{"formula": "Hf0.5Zr0.5O2:Ca (Pca2₁, 3.12% cation-site substitution, 1.56% of O sites vacant for charge balance)", "case": "(001) film at +2% biaxial strain, one quasi-random Zr16Hf15CaO63 cell, uniform polarization reversal with oxygen crossing the cation planes, through Pbcm", "xc": "HSE06 on r²SCAN+rVV10 geometries", "calculated band gap Eg (at the transition state) [eV]": 4.60}
{"formula": "c-silicon", "case": "carbon–antimony defect pair (C_{i}–Sb_{Si}), charge +2, spin 1/2, about Cs symmetry", "xc": "r²SCAN on HSE06 geometries", "net spin magnetization summed over all C sites [electrons]": 0.47, "net spin magnetization summed over all Sb sites [electrons]": 0.00, "net spin magnetization summed over all Si sites [electrons]": 0.53}
{"formula": "one Al atom on free-standing graphene with a six-atom hole (one ring) whose 6 rim atoms each carry one F", "case": "at the transition state for passing through", "xc": "r²SCAN+rVV10", "deformation energy of the sheet [eV]": 2.10}
{"formula": "Mn-decorated (10-13)[1-210] symmetric tilt grain boundary in hcp Ru", "case": "substituting for Ru, 4.5 solute atoms per nm²", "xc": "LDA + Landauer transport", "remark": "the same calculation in r2SCAN missed its lab check on pure metals' clean boundaries; the functionals differ widely on the added resistance; what a magnetic solute adds depends strongly on the functional; may not be converged", "excess specific resistance relative to the clean boundary [fΩ m²]": 0.042, "Sharvin-corrected specific resistance [fΩ m²]": 0.360, "R̄ [%]": 38.7, "Landauer G/A [×10¹⁵ S/m²]": 1.074}
{"formula": "reaction Ta((CH3)3CN)(N(CH3)2)* → Ta(N(CH3)2)* + (CH3)3CN* on N-terminated ε-TaN(10-11)", "xc": "RPBE//rev-vdW-DF2", "remark": "this method puts whole depositions too far uphill", "reaction energy at infinite separation of the adsorbed species [eV]": -0.05}
{"formula": "aqueous [WO(OH)2(H2O)3]²⁺", "case": "distorted octahedral, singlet", "xc": "ωB97M-V/SMD//B3LYP-D4 with no outer waters", "highest occupied orbital eigenvalue εH [eV]": -12.545, "lowest unoccupied molecular orbital (LUMO) energy (state may be diffuse) [eV]": -0.963, "solvation free energy (continuum model) [kJ mol⁻¹]": -1084.6, "total dipole moment (COM origin) [D]": 17.21}
{"formula": "gas-phase reaction Rh(C5Me5)(cod) + NH3 → Rh(NH2)(cod) + C5Me5H", "case": "cod: 1,5-cyclooctadiene", "xc": "PBE0-D3(BJ)", "absolute value of the TS imaginary frequency [1/cm]": 416, "interatomic distance between nitrogen and hydrogen in the transition state, for the bond that breaks [Å]": 1.520, "interatomic distance between rhodium and carbon in the transition state, for the bond that breaks [Å]": 3.330, "dTS(C-H), forming bond [Å]": 1.217, "dTS(Rh-N), forming bond [Å]": 2.034}
{"formula": "transition state for N diffusion into Mo(110)", "case": "1.8 N atoms/nm², between its most stable site on the surface and that up to 2.15 Å deep", "xc": "rev-vdW-DF2", "lower of the two N vibrational frequencies perpendicular to the path (host atoms fixed) [1/cm]": 561, "ν⊥(N) (higher of two modes perpendicular to the path, fixed host) [1/cm]": 592}
{"formula": "N2* → 2 N* on F-precovered Ir(111) (13.6 F/nm²)", "case": "1.03 nm² cell", "xc": "harmonic transition-state theory on rev-vdW-DF2", "remark": "this method missed its lab check on clean surfaces' barriers; the barrier may be too high, as the path starts above the reactants' lowest state", "log10 of the forward rate constant in s⁻¹ at 200 °C": -26.6, "log10 of the forward rate constant in s⁻¹ at 300 °C": -19.8, "log10 of the forward rate constant in s⁻¹ at 400 °C": -15.0, "300 °C reverse rate constant per site at unit coverages, log10(k/s⁻¹)": 4.2, "log₁₀ of the reaction probability per gas-surface collision at 300 °C, without blocking by the layer": -27.3}
{"formula": "InAs (F-43m) with B on 6.25% of the In sites (1.1×10²¹ cm⁻³)", "case": "periodic array of neutral dopants, at the undoped r2SCAN+rVV10 lattice, no spin-orbit coupling", "xc": "HSE06 on r²SCAN geometries", "remark": "not checked against measurements", "doping-induced valence band edge shift (aligned at the host cores) [eV]": -0.003, "fraction of spectral weight preserved at the valence band edge [%]": 91, "B share of the VB edge [%]": 0.8, "change in CBM energy due to doping, with the host atom cores as reference [eV]": -0.198, "Bloch character retained by the conduction band edge [%]": 95, "B character at the bottom of the conduction band [%]": 3.5}
{"formula": "dissociative ionization of gaseous TaF by electron impact to give Ta + F⁺ + 2 e⁻", "xc": "CCSD(T)//ωB97X-D3(BJ)", "remark": "not checked against measurements; includes a large, rough spin-orbit shift; spin-contaminated; an atom's spin-orbit lowering may be too small", "thermochemical reaction threshold ΔE(0 K) [eV]": 23.33}
{"formula": "clean C54-TiSi2(001)", "case": "surface Si atom (bonded to 2 Si and 3 Ti, and to O and C of the adsorbate; level with the adsorbate-free surface's top heavy atom) beside intact adsorbed CoCp(CO)2, coverage 0.64 per nm²", "xc": "PBEsol ΔSCF on r²SCAN+rVV10 geometries", "remark": "its lab check passed, but had no case like this; the thin slab distorts; the surface is metastable, as it has a lower form; at best metastable, as a reacted form is lower; a bond of the surface opens", "Si 2p3/2 BE (vs. EF, one-point calibration to experiment) [eV]": 100.22, "binding energy offset of the silicon 2p3/2 photoemission peak from the substrate's own peak [eV]": 1.06}
{"formula": "separation of the isolated, weakly bound cluster anion CH2FI⁻ into CHFI and H⁻", "xc": "ωB97M-V//ωB97X-D3(BJ)", "remark": "not checked against measurements", "dissociation energy at 0 K [eV]": 4.43}
{"formula": "the reaction Rh(CH2CHCH2)3* + H* → Rh(CH2CHCH2)2* + CH3CHCH2* on Rh(111)", "xc": "harmonic transition-state theory on RPBE//rev-vdW-DF2", "remark": "only an estimate, as no saddle converged", "log10(kf/s⁻¹) at 200 °C, per site at unit coverages": 9.0, "log10(kf/s⁻¹) at 300 °C, per site at unit coverages": 9.6, "log10(kf/s⁻¹) at 400 °C, per site at unit coverages": 10.1, "300 °C reverse rate constant per site at unit coverages, log10(k/s⁻¹)": -3.2}
{"formula": "single Re adatom on clean α-Al2O3(0001)", "case": "unreacted with the surface", "xc": "HSE06+D3(BJ)//r²SCAN+rVV10", "remark": "the same calculation in r2SCAN+rVV10 missed its lab check", "energy released on adsorbing a free atom from vacuum (positive if exothermic) [eV]": 1.57}
{"formula": "fluorinated bixbyite In2O3(111), with 3.4 F per nm²", "case": "ligand transfer F* + SiHCl(CH3)2 → Cl* + SiHF(CH3)2, which hands Cl to a top In atom (originally bonded to 3 O and 3 F), 1.78 nm² cell", "xc": "HSE06-D3(BJ)//r²SCAN+rVV10", "remark": "not checked against measurements", "ΔE_ads before reaction (negative if bound) [eV]": -0.56, "net reaction energy including product desorption, relative to the separated reactants [eV]": -0.87, "E(adsorbed products) − E(separated reactants) [eV]": -1.49, "desorption energy of the product molecule [eV]": 0.62}
{"formula": "La at Hf's lattice site in an m-HfO2(010) stack between TiN(001) electrodes, excess O 3.7 nm⁻²", "case": "10.8 Å from the electrode's outer plane at interface 2, in the monoclinic HfO2, at a site bonded to 7 O, 9.4×10¹³ per cm²", "xc": "LAK", "remark": "one site in one model; not checked against measurements", "defect formation energy with EF fixed at the electrode's Fermi level and bulk dhcp La and hcp Hf as reservoirs [eV]": 2.00}
{"formula": "wurtzite ZnO", "sg": "P63mc", "case": "vacancy on O's site, charge +2, no free-carrier scattering, 1e20 defects/cm³", "xc": "HSE06 (partly with r²SCAN force constants) + T-matrix and Boltzmann transport", "remark": "the same calculation in r2SCAN missed its lab check on dopants that give free carriers; the defect's scattering is probably a little low; a lower structure may have been missed; this charge state may not be the stable one", "avg. phonon-defect relaxation rate 1/τ_def (f = 1.5 THz) [ns⁻¹]": 7.2, "avg. phonon-defect relaxation rate 1/τ_def (f = 2 THz) [ns⁻¹]": 39, "avg. phonon-defect relaxation rate 1/τ_def (f = 3 THz) [ns⁻¹]": 110, "avg. phonon-defect relaxation rate 1/τ_def (f = 4 THz) [ns⁻¹]": 79}
{"formula": "tetragonal (P42/nmc) HfO2 with N on 1.56% of the anion sites and F on 1.56% of the anion sites", "case": "stress-free, Hf32O62NF cell", "xc": "r²SCAN+rVV10", "crystal volume per cation-sublattice site [Å^3]": 33.05}
{"formula": "Ge–Sr pair (neutral atoms, isolated)", "case": "lowest electronic state found, spin-unrestricted", "xc": "scalar-relativistic r²SCAN", "excess of α over β electrons at an interatomic distance of 2.2 Å": 2}
{"formula": "N_Ti defect 3.8 Å beneath the Si/Ti-terminated (0001) surface of Ti5Si3", "case": "N relaxes off the site", "xc": "RPBE on rescaled rev-vdW-DF2 geometries", "remark": "the same calculation in rev-vdW-DF2 missed its lab check on pure metals", "substitutional impurity formation energy (μ_N set by gaseous NH3 minus 3/2 H2, μ_Ti by bulk solid Ti) [eV]": 3.75}
{"formula": "gaseous Ir(acac)", "case": "name: (acetylacetonato)iridium", "xc": "ωB97M-V//ωB97X-D3(BJ)", "Ir 5d character of the vertically ionized orbital [%]": 74, "Ir 6s character of the vertically ionized orbital [%]": 22, "rms radius of the hole orbital for vertical ionization [Å]": 1.3}
{"formula": "the gas-phase abstraction AlH(CH3)2 + OH → Al(CH3)2 + H2O", "xc": "CCSD(T)//ωB97X-D3(BJ)", "remark": "the same calculation in ωB97M-V missed its lab check on activation energies; the saddle lies below the separated products", "ΔH‡ (298 K, doublet path, vs. separated reactants) [kJ mol⁻¹]": -152.3}
{"formula": "clean W(110)", "case": "tetrakis(dimethylamido)zirconium adsorbed, 1.13 nm² cell", "xc": "optB88-vdW//r²SCAN+rVV10", "remark": "not checked against measurements", "adsorption energy for molecular (undissociated) adsorption, negative if favourable [eV]": -3.51}
{"formula": "reaction Ru(Me-amd)(CO)2* → Ru(CO)2* + Me-amd* on Al-terminated RuAl(100)", "case": "Me-amd: N,N'-dimethylacetamidinate", "xc": "harmonic transition-state theory on optB88-vdW//rev-vdW-DF2", "remark": "the same calculation in rev-vdW-DF2 missed its lab check on barriers; no saddle, as the path falls straight to the products", "log10 of the forward rate constant in s⁻¹ at 200 °C": 13.0, "log10 of the forward rate constant in s⁻¹ at 300 °C": 13.1, "log10 of the forward rate constant in s⁻¹ at 400 °C": 13.1, "300 °C reverse rate constant per site at unit coverages, log10(k/s⁻¹)": 3.9}
{"formula": "gaseous C6F5", "case": "name: pentafluorophenyl radical", "xc": "ωB97X-D3(BJ)", "zero-point energy EZP [eV]": 1.309}
{"formula": "the gas-phase ion-pair formation e⁻ + ZnCl(hfac) → ZnCl⁺ + hfac⁻ + e⁻", "case": "hfac: hexafluoroacetylacetonato", "xc": "r²SCAN-D4//ωB97X-D3(BJ)", "remark": "not checked against measurements", "thermochemical reaction threshold ΔE(0 K) [eV]": 9.31}
{"formula": "α-cristobalite SiO2(101) with 4.9 single silanols per nm²", "case": "surface O atom (bonded to Si, and to Al of the adsorbate; 0.3 Å below the adsorbate-free surface's top heavy atom) beside the adsorbed product of the step O-AlEt2* + NH3 → O-AlEt(NH2)* + C2H6 (earlier: AlEt3 monomer binds at O-H and loses Et as C2H6), coverage 0.61 per nm²", "xc": "HSE06 ΔSCF on r²SCAN+rVV10 geometries", "remark": "its lab check passed, but had no case like this; the product may have lower forms", "O 1s BE (vs. E_vac of the adsorbate-free surface, one-point calibration to experiment) [eV]": 536.61, "binding energy offset of the oxygen 1s photoemission peak from the substrate's own peak [eV]": -1.34}
{"formula": "O interstitial at the a-SiO2/a-InGaZnO4 interface, structural model 2", "case": "1.1 Å into the amorphous InGaZnO4 from interface 2, bonded to 2 In + 1 Zn at charge +2, bonded to 2 In + 1 Zn at charge -2", "xc": "hybrid DFT (HSE06)", "remark": "one site in one model; the defect moves or rebonds away from this site", "total spin moment in charge state +2 [μ_B]": 2, "distance from the O atom to its nearest bonded neighbor, Zn, in the +2 charge state [Å]": 2.128, "intrinsic atomic orbital (IAO) partial charge of O in charge state +2 [e]": -0.59, "highest Hirshfeld atomic spin density, on O, q = +2 [μ_B]": 0.77}
{"formula": "ZrO2:Y (Pca2₁, 6.25% cation-site substitution, 1.56% of O sites vacant for charge balance)", "case": "(001) film at +3% biaxial strain, one quasi-random Zr30Y2O63 cell, lowest unconstrained path found for polarization reversal in 32 formula units", "xc": "HSE06 on r²SCAN+rVV10 geometries", "remark": "not checked against measurements; the path passes a structure below both polar states; its saddle is one of uniform reversal", "ferroelectric switching energy barrier [meV per formula unit]": 8.7}
{"formula": "gas-phase reaction Zr(MeCp)(NMe2)3 → Zr(MeCp)H(NMe2)2 + MeN=CH2", "xc": "ωB97M(2)//PBE0-D3(BJ)", "remark": "not checked against measurements", "reaction enthalpy change, ΔH_rxn (298 K) [kJ mol⁻¹]": 179.0}
{"formula": "CrB-type calcium monosilicide", "sg": "Cmcm", "xc": "r²SCAN with spin–orbit coupling", "remark": "not checked against measurements", "a-axis ρ₀λ figure of merit in the constant-mean-free-path approximation [×10⁻¹⁶ Ω m²]": 31.5, "resistivity–mean free path product for transport along b, constant-λ approximation [×10⁻¹⁶ Ω m²]": 53.4, "resistivity–mean free path product for transport along c, constant-λ approximation [×10⁻¹⁶ Ω m²]": 21.7, "ρλ averaged over directions at constant λ [×10⁻¹⁶ Ω m²]": 31.0}